Simulation summary

r2SCAN on r2SCAN+rVV10 geometries run on amorphous SiO2 with 4.1 OH per nm², surface O atom (bonded to Si; accepting an H bond from O; 0.7 Å below the adsorbate-free surface's top heavy atom) beside intact adsorbed OH, coverage 0.69 per nm² (remark: one small patch, and a learned potential made the glass; the surface is metastable, as it has a lower form; a bond of the surface opens; less sure, as electrons probably drifted into a level that the hole pulls down) finished: Bader charge of O with the core hole (hole charge included) = -0.56 e, on-site spin magnetic moment μ_s of O (XPS final state, with core hole) = 0.32 Bohr magnetons
transition-state theory on RPBE//r2SCAN+rVV10 run on Ge(111), with one H on each top Ge atom, etch step (*Ge)Ge(OH)3 + H2O(g) → *GeH + Ge(OH)4(g) (H2O breaking the last Ge-Ge back bond; once the site has reacted with 2 H2O), 1.25 nm² cell (remark: r2SCAN+rVV10 missed its lab check on barriers) finished: log10(r/s⁻¹) for barrier crossing per vacant site from the gas at 1 Torr and 25 °C = -21.3, log10(r/s⁻¹) for barrier crossing per vacant site from the gas at 1 Torr and 250 °C = -11.4, log10(r/s⁻¹) for barrier crossing per vacant site from the gas at 1 Torr and 600 °C = -6.1, log10 k (k in s⁻¹, reaction from the adsorbed state, 25 °C) = -13.1